Computed values

Formula & Symmetry & Case & Theory & Mean transverse strain [%] \\
\hline
SnCdS$_{2}$ & R3m & [1$\bar{1}$00] axis strained uniaxially by -1.5% & PBE+D3(BJ) & 0.548 \\